| crystal | case | functional | remark | IR band intensity per simulation cell (electric field along the surface normal) [km/mol] |
|---|---|---|---|---|
| a-SiO2 (4.1 OH/nm²) | band of the Si-C stretch of CH2 bonded to C and Si (mixed with the skeletal bend at Si bonded to C, two Cl and O; symmetric Si-O stretch of O bonded to two Si; one mode per cell) at the reacting site after the step O-H* + Si(nPr)Cl3 → O-Si(nPr)Cl2* + HCl, 1.5 nm² surface cell | rev-vdW-DF2 | not checked against measurements; one small patch, and a learned potential made the glass; the product may have lower forms | 2.2 |